Calculated properties

With PET-MAD-S 1.6 (machine-learned potential), we obtain for As1 Ba1 Cd1 H1 (P4/nmm) (in the unit cell of BaMgAsH) a lowest zone-center optical phonon frequency (negative if imaginary) of 59.10 1/cm.
Calculations on Al1 Cu1 Ge1 (F-43m) with PET-OMAD-S (machine-learned potential) yield a lowest zone-center optical phonon frequency (negative if imaginary) of 107.5 1/cm.